Simulation summary

formula & space group & case & method & remark & electron affinity [eV] & experiment \\
\hline
(010) orthorhombic CsTmZnTe3 surface & Cmcm & terminated by half a layer of Cs over half a layer of Cs and 2 Te, from the bulk band edges & HSE & 4f levels left out & 0.70 & - \\
(100) orthorhombic Mg2CdZn2Se5 surface & Imm2 & terminated by Mg2CdZn2Se5 over Mg2CdZn2Se5, from the bulk band edges & r2SCAN+rVV10 & - & 3.96 & - \\
HfS3 & P21/m & (10-1) surface, ending in S over 2 S, from the bulk band edges & HSE & - & 4.32 & - \\
(311) cubic Pb7SnTe8 surface & Fm-3m & terminated by 2 Pb (out of Pb3Sn) over half a layer of Te, half a layer of Pb and 4 Te, from the bulk band edges & r2SCAN+rVV10 & - & 3.40 & - \\
(021) orthorhombic CoPt3O6 surface & Cmmm & terminated by 2 O over O, from the bulk band edges & r2SCAN+U & - & 5.10 & - \\
(011) monoclinic TiSnO3 surface & P21/m & terminated by Sn over O, from the bulk band edges & HSE & - & 2.78 & - \\
Ba2Ca2Bi2O & I4/mmm & (001) surface, ending in Ba over Bi, from the bulk band edges & HSE & - & 2.05 & - \\
(10-10) trigonal LaInTeO6 surface & P-31c & terminated by In (out of InTeO2) over 2 O, TeO2 (out of InTeO2) and 2 O, from the bulk band edges & r²SCAN & - & 2.78 & - \\
(100) orthorhombic ordered Cd0.25Zn0.75Se surface & Amm2 & terminated by Zn2Se2 over CdZnSe2, from the bulk band edges & HSE & - & 4.19 & - \\
(010) monoclinic Ba2Bi2O2Se3 surface & C2/m & terminated by Se (out of Ba2Bi2O2Se3) over Ba2Bi2O2Se2 (out of Ba2Bi2O2Se3) and Ba2Bi2O2Se3, from the bulk band edges & HSE & - & 3.42 & - \\
(010) CaGeO3 perovskite surface & Pnma & terminated by O over Ge, from the bulk band edges & HSE & - & 4.30 & - \\
(100) monoclinic Zn(NO3)2·2H2O surface & P21/c & terminated by O over H, from the bulk band edges & r2SCAN+rVV10 & - & 4.09 & - \\
Sr2MgGe2O7 & P-421m & (101) surface, ending in O (out of GeO) over Sr, O, O, Ge (out of GeO) and O, from the bulk band edges & HSE & - & 1.85 & - \\
(01-1) beta-BaV2(P2O7)2 surface & - & terminated by O (out of VO) over V (out of VO) and O, from the bulk band edges & HSE & - & 3.42 & - \\
(11-20) rhombohedral Rb2PbCr2O8 surface & R-3m & terminated by 2 O over Rb2PbCr2O4, from the bulk band edges & HSE & - & 4.04 & - \\
(010) orthorhombic Sr5In2P6 surface & Pbam & terminated by P over Sr, In and P, from the bulk band edges & HSE & - & 2.95 & - \\
(10-14) rhombohedral Li16Ta2ON8 surface & R-3 & terminated by Li2N over Li, from the bulk band edges & r²SCAN & - & 0.08 & - \\
(100) cubic ZnMo2O4 surface & Fd-3m & terminated by Zn over Mo2O4, from the bulk band edges & HSE & - & 2.31 & - \\
CaGa2O4 & P21/c & (100) surface, ending in half a plane of Ca over O, from the bulk band edges & r²SCAN & - & 2.46 & - \\
(100) cubic Zn3BeSe4 surface & P-43m & terminated by half a layer of Zn over 2 Se, from the bulk band edges & HSE & - & 2.90 & - \\
(001) monoclinic Ba2Cu(OH)6 surface & P21/c & terminated by O over 2 H, Cu, half a layer of H and O, from the bulk band edges & r²SCAN & - & 3.02 & - \\
ZnInGaTeSe3 & P1 & (001) surface, ending in half a plane of Ga over 2 Se, from the bulk band edges & r2SCAN+rVV10 & - & 4.73 & - \\
Hf(SeO3)2 & P21/c & (011) surface, ending in O over Se and O, from the bulk band edges & r²SCAN & - & 3.61 & - \\
(001) triclinic AlVO3 surface & P-1 & terminated by V over 3 O, from the bulk band edges & HSE & - & 2.08 & - \\
Ba2YGaTe5 & Cmc21 & (010) surface, ending in half a plane of Te over Te, from the bulk band edges & r2SCAN+rVV10 & - & 4.87 & - \\
(10-1) monoclinic Li2SeO4·H2O surface & P21 & terminated by H over H, half a layer of O and LiO, from the bulk band edges & HSE & - & 1.61 & - \\
C12H8Hg2I4N6 & P-1 & (111) surface, ending in 2 H over H, C2N2 (out of C2N2I) and CN, from the bulk band edges & HSE & - & 4.17 & - \\
(10-1) monoclinic Sc2GeO5 surface & C2/c & terminated by O over ScO, from the bulk band edges & HSE & - & 2.55 & - \\
(100) monoclinic Ag2SiS3 surface & P21/c & terminated by Ag over S, from the bulk band edges & HSE & - & 3.61 & - \\
(100) orthorhombic BaSn2S4 surface & Pnma & terminated by Ba over 2 S, from the bulk band edges & r2SCAN+rVV10 & - & 2.73 & - \\
(100) tetragonal ordered Hg0.5Cd0.5Te surface & P-4m2 & terminated by half a layer of HgTe over CdTe, from the bulk band edges & r2SCAN+rVV10 & - & 5.01 & - \\
(311) monoclinic Ta2O5 surface & C2/m & terminated by half a layer of O over Ta, half a layer of O and O, from the bulk band edges & r²SCAN & - & 6.26 & Ta2O5 (phase not stated): electron affinity = 3.2 eV \\